Calculated properties

When the ligand transfer F* + BCl3 → Cl* + BFCl2, which hands Cl to a top Hf atom (originally bonded to 5 F and 3 O; already with 2 Cl in place of as many F; already 2.8 Å from its original site) on F-terminated m-HfO$_2$($\bar{1}$11) (18.3 F nm⁻²) (1.31 nm² supercell) is calculated with r2SCAN+rVV10 (remark: other bonds change too; the starting surface has a lower form; the surface is metastable, as it has a lower form), the Cl-Hf distance at the transition state (a bond that the reaction forms) is 2.45 Å, the B-F distance at the transition state (a bond that the reaction forms) is 1.40 Å, the B-Cl distance at the transition state (a bond that the reaction breaks) is 2.37 Å, the F-Hf distance at the transition state (a bond that the reaction breaks, shorter of two) is 2.26 Å, the F-Hf distance at the transition state (a bond that the reaction breaks, longer of two) is 3.66 Å and the lower bound on the transition state's imaginary frequency is 118 cm-1.